NiAs-type BiNi | revTPSS | D(E) averaged from about 0.4 eV below to about 0.4 eV above E_F: 0.627 states/eV per atom
Ga4TeSe2S (P3m1), neutral tellurium-on-sulfur antisite, 32-atom supercell, elemental reference states | MACE-MPA-0+D3(BJ) (machine-learned potential) | formation energy: 0.72 eV
ThGeO4 (I41/a), (001) facet, 14.3 Å thick film | r²SCAN | electron affinity: 2.51 eV
LiInSe2 (Pna21), (010) surface, 4.2 Å film | PBEsol+D3(BJ) | E_vac − E_VBM: 6.17 eV
AlInB4N6 (Cm) | MACE-MPA-0 (machine-learned potential) | shear modulus (VRH average): 133.4 GPa | Young's modulus (Voigt–Reuss–Hill average): 338.8 GPa | highest Gamma-point phonon wavenumber of the calculated cell: 1097 cm-1
TiTa2NbC4 (Cmmm), Ge substituting for C (next to 1 Nb, 4 Ta and 1 Ti), 25% Ge | LDA | D(E) averaged from about 0.4 eV below to about 0.4 eV above E_F: 0.404 states/eV per atom
ZnCdMgO3 (P3m1), (11-20) facet, 10.1 Å thick film | GGA-PBEsol (remark: doubtful: it includes the strain energy of another functional's geometry) | surface energy γ: 0.90 J/m²
HfZrN2 (P-6m2) | GGA-PBE (remark: doubtful: it includes the strain energy of another functional's geometry) | formation energy: -1.83 eV atom⁻¹